transition-state theory on rev-vdW-DF2//r2SCAN+rVV10 predicts that the reaction O-H* + BBr3 → O-BBr2* + HBr (first ligand exchange) on alpha-cristobalite SiO$_{2}$ (101) surface, single silanol coverage 4.9 /nm² (1.63 nm² cell) (remark: r2SCAN+rVV10 missed its lab check on barriers) has a log10 of the rate of crossing the barrier in s⁻¹ (from the gas at 1 Torr, per free site, 200 °C) of 4.1, a log10 of the rate of crossing the barrier in s⁻¹ (from the gas at 1 Torr, per free site, 300 °C) of 3.4, a log10 of the rate of crossing the barrier in s⁻¹ (from the gas at 1 Torr, per free site, 400 °C) of 2.9, a log10 of the rate constant of crossing the barrier in s⁻¹ (from the adsorbed state, 100 °C) of 9.5, a log10 of the rate constant of crossing the barrier in s⁻¹ (from the adsorbed state, 200 °C) of 10.1 and a log10 of the rate constant of crossing the barrier in s⁻¹ (from the adsorbed state, 300 °C) of 10.5.